At the PBEsol level, RhCuAl₆ (space group Cmmm) shows an elastic Debye temperature of 400.8 K. At the N12 level, MgAc₂O₄ (space group I4/mmm) shows an elastic Debye temperature of 408.6 K. At the PBEsol level, HfSn₃O₈ (space group Pmmm) shows an elastic Debye temperature of 506.7 K. At the r2SCAN level, V4Mo2N3 (space group C2) shows an elastic Debye temperature of 647.3 K. According to PBEsol, SrZn₂GaSn (space group Imm2) has an elastic Debye temperature of 274.2 K. According to PBEsol, MoPt (space group P4/mmm) has an elastic Debye temperature of 421.6 K. At the PBEsol level, Y₂SbSe (space group P4/mmm) shows an elastic Debye temperature of 297.1 K. At the PBEsol level, MgCd₂ZnO₄ (space group Pm) shows an elastic Debye temperature of 306.1 K. According to PBEsol, TaZr₂TiN₄ (space group Cmmm) has an elastic Debye temperature of 655.9 K. At the HSE06 level, BaZnAsH (space group P4/nmm) shows an elastic Debye temperature of 272.6 K. At the PET-OMat-S (machine-learned potential) level, TiNi₂Al₉ (space group P1̄) shows an elastic Debye temperature of 471.9 K. At the HSE06 level, MgRh₂Al (space group P4/mmm) shows an elastic Debye temperature of 486.9 K.